DFT results

SrGa2P2 (space group P63/mmc) was studied in r²SCAN, where its volumetric mass density equals 4.29 g/cm³, its formation energy with respect to competing phases equals 12 meV atom⁻¹ and its E_coh equals 3.64 eV per atom.

Sr3Ag2Zn4Ga6 (space group I4/mmm) was studied in PBE, where its volumetric mass density equals 5.99 g/cm³, its formation energy with respect to competing phases equals 7 meV atom⁻¹, its E_coh equals 2.35 eV per atom and its electronic density of states at the Fermi level N(EF) equals 0.42 per eV per atom.

Within r²SCAN, ScNi2Ge (space group R-3m) is found to have a volumetric mass density of 7.15 g/cm³, a formation energy with respect to competing phases of 117 meV atom⁻¹, an E_coh of 4.85 eV per atom and an electronic density of states at the Fermi level N(EF) of 0.47 per eV per atom.

V12S7 (space group P-6) was studied in PBE, where its volumetric mass density equals 5.83 g/cm³, its formation energy with respect to competing phases equals 111 meV atom⁻¹, its E_coh equals 5.20 eV per atom and its electronic density of states at the Fermi level N(EF) equals 0.81 per eV per atom.

Within r²SCAN+rVV10, Mg2PtBr2 (space group P-3m1) is found to have a volumetric mass density of 5.87 g/cm³, a formation energy with respect to competing phases of 343 meV atom⁻¹, an E_coh of 3.58 eV per atom and an electronic density of states at the Fermi level N(EF) of 0.03 per eV per atom.

TiMo2C3 (space group P63/mmc) was studied in r²SCAN, where its volumetric mass density equals 7.51 g/cm³, its E_coh equals 6.95 eV per atom and its electronic density of states at the Fermi level N(EF) equals 0.19 per eV per atom.

Within r²SCAN+rVV10, AgScP2S6 (space group P-31c) is found to have a volumetric mass density of 3.18 g/cm³, a formation energy with respect to competing phases of -38 meV atom⁻¹ and an E_coh of 4.08 eV per atom.

BaZrS3 (space group Cmc21) was studied in r²SCAN+rVV10, where its volumetric mass density equals 4.26 g/cm³ and its E_coh equals 5.57 eV per atom.

Tl2Cd3Se4 (space group Pmc21) was studied in r²SCAN+rVV10, where its volumetric mass density equals 6.66 g/cm³, its formation energy with respect to competing phases equals 44 meV atom⁻¹ and its E_coh equals 2.75 eV per atom.

Within r²SCAN+U, FeThI5Br (space group C2/m) is found to have a volumetric mass density of 4.47 g/cm³ and a formation energy with respect to competing phases of 46 meV atom⁻¹.

rock-salt AgBr (space group Fm-3m) was studied in r²SCAN+rVV10, where its volumetric mass density equals 6.61 g/cm³, its formation energy with respect to competing phases equals -144 meV atom⁻¹ and its E_coh equals 2.76 eV per atom. In the lab, it shows a density of 6.47 g/cm³ (single crystal, 293 K) and a cohesive energy of 496.8 kJ/mol (enthalpy of atomisation at 298 K).

Mn3Cr2Se6 (space group P-3m1) was studied in r²SCAN+rVV10, where its volumetric mass density equals 5.57 g/cm³ and its E_coh equals 3.93 eV per atom.